Calculated properties

crystal  symmetry  functional  shortest Al-Ti distance [Å]  shortest Ti-Ti distance [Å]
Ti3Al  P63/mmc  rev-vdW-DF2  2.828  2.807